Q: What does r2SCAN give for Sn₅Ge₄ [P3, no. 143]?
A: The calculated band gap is 0.0 eV.